crystal & case & method & remark & Fermi-contact hyperfine coupling a for silicon-29 [MHz] & ²⁹Si anisotropic hyperfine parameter b (with A∥ = a + 2b) [MHz] \\
\hline
c-Si & interstitial Re atom ($\mathrm{Re_{i}}$), charge 0, spin 1/2, about D2 symmetry, nucleus: Si with 4 Si at 2.35 to 2.39 Å and 1 Re at 2.72 Å, 2.72 Å from the atom with the most spin, mean of 2 alike, the higher in axial coupling's size of 2 such & DD-PBE0 on HSE06 geometries & rough, as it's sensitive to the k-mesh; the isotropic part lacks core polarization & 14.0 & -0.49 \\
zinc blende SiC & Mo-on-Si substitution ($\mathrm{Mo_{Si}}$), 3C polytype, charge 0, spin 1, about Td symmetry, nucleus: Si with 4 C at 1.88 to 1.89 Å, 5.34 Å from the atom with the most spin, mean of 12 alike & DFT-HSE06 & the isotropic part lacks core polarization & -0.80 & -0.09 \\